First-principles data

Cd2PdSr (010) (#63) by r²SCAN -> surface energy γ 0.67 J m⁻²